Formula	Space group	System	Functional	Result
monoclinic HfO$_2$	No. 14	nearest-neighbor $\mathrm{Y_{Hf}}$–$\mathrm{Ca_{Hf}}$ pair	DFT-r2SCAN	metastable (−3/−2) CTL above the VBM 0.55 eV
baddeleyite (ZrO$_2$)	-	point defect $\mathrm{N_{O}}$	DFT-r2SCAN	metastable (+3/+4) CTL above the VBM 0.79 eV; metastable (+2/+3) CTL above the VBM 0.56 eV; metastable (+1/+2) CTL above the VBM 1.24 eV; metastable (0/+1) CTL above the VBM 1.06 eV; metastable (−1/0) CTL above the VBM 0.86 eV